DFT results

crystal; space group; case; method; result
U₃O₈; P3̄1m; strained +3.6% in shear between [11̄00] and [112̄0]; HSE06; largest atomic spin magnetic moment 0.876 Bohr magnetons
NiCr; Pm3̄m; -; r2SCAN-L; largest atomic spin magnetic moment 2.937 Bohr magnetons
Na2UO3; C2/m; -; r2SCAN; largest atomic spin magnetic moment 1.646 Bohr magnetons
CoCu₂I₄; Fmm2; (001) plane strained biaxially by +2.25%; HSE06; "largest atomic spin magnetic moment 2.564 Bohr magnetons; median photon energy of the optical transitions 7.817 eV"
TlFeO₃; R3̄; strained +1.5% in shear between [11̄00] and [112̄0]; PBEsol; "largest atomic spin magnetic moment 1.917 Bohr magnetons; elastic strain energy 0.476 meV atom⁻¹; σ_shear 0.745 GPa"
NiCN₂; P6₃/mmc; cell parameters taken from PbCN₂; mBEEF; largest atomic spin magnetic moment 1.590 Bohr magnetons
MoCs₂Br₅I; I4mm; cell parameters taken from Rb₂MoBr₅I; mBEEF; largest atomic spin magnetic moment 1.772 Bohr magnetons
CrLiCs₂Br₆; P3̄m1; parallel spin alignment; MS-PBEl; largest atomic spin magnetic moment 2.966 Bohr magnetons